Calculations on C₅NTa₆ (Amm2) with PET-MAD-S 1.6 (machine-learned potential) yield an E_mix (ref. TaN and TaC, both P6̄2m) of -16.90 meV per atom.